* tetragonal BaSr₂Ca₃ in P4/mmm, +1% isotropic strain within the (100) plane: r2SCAN density of states within about 0.2 eV of the Fermi level 1.466 states/eV per atom, energy relative to the unstrained cell 0.133 meV/atom, mean in-plane stress, positive in tension 0.003 GPa
* hexagonal V₄ZnAlC₂ in P-6m2, +3% [1-100] uniaxial strain, lateral dimensions fixed: HSE06 density of states within about 0.2 eV of the Fermi level 0.391 states/eV per atom, energy relative to the unstrained cell 10.63 meV/atom, uniaxial stress, positive in tension 9.989 GPa
* hexagonal Zr₆PdSe₂ in P-62m: N12 density of states within about 0.2 eV of the Fermi level 0.588 states/eV per atom
* tetragonal OsPd₈ in I4/mmm: HSE06 density of states within about 0.2 eV of the Fermi level 0.571 states/eV per atom, spin polarisation near the Fermi level -56.02 %, largest spin moment on one atom 2.616 μB